HSE06 run on Sc4Hf5ZrCo4 in P1, triclinic (remark: doubtful: it includes the strain energy of another functional's geometry) finished: energy of mixing ΔE_mix (reference states: Sc2Zr3Co2 and Sc2Hf3Co2, both in space group C2/m) = 1.059 meV/atom